DFT results

According to LDA, Cs8AsPI2 (C2/m, #12) (remark: doubtful: it includes the strain energy of another functional's geometry) has an excess enthalpy over a mechanical mixture of R-3m Cs4AsI and R-3m Cs4PI of 0.137 meV/atom.